Simulation summary

Task: estimate the SevenNet-l3i5 (machine-learned potential) result for tetragonal LuZrTaO₆ (P4₂nm).
Answer: GH 84.45 GPa, Hill-averaged Young's modulus 221.2 GPa, elastic modulus C11 240.1 GPa, elastic modulus C12 171.4 GPa, elastic modulus C13 134.6 GPa and elastic modulus C33 407.1 GPa

Q: What does PET-OMAD-S (machine-learned potential) give for orthorhombic CdAsP (I2₁2₁2₁)?
A: The GH is 22.36 GPa, the Hill-averaged Young's modulus is 57.55 GPa, the Hill-averaged Poisson ratio is 0.287, the aggregate compressional wave velocity VP is 3.788 km/s, the speed of sound (shear waves, polycrystal) is 2.071 km/s and the θD from the mean sound velocity is 241.2 K.